DFT results

SnSi3As4S4 [#1]; rev-vdW-DF2; hole effective mass (harmonic mean over directions): 1.039 m₀